Simulation summary

Formula  Symmetry  Functional  Remark  Alloy formation enthalpy from the R-3m parent compounds Y2CSe and La2CSe [meV per atom]
La4Y2C3Se3  #12  HSE06 hybrid DFT  doubtful: the cell and its end members may not have kept one structure  28.43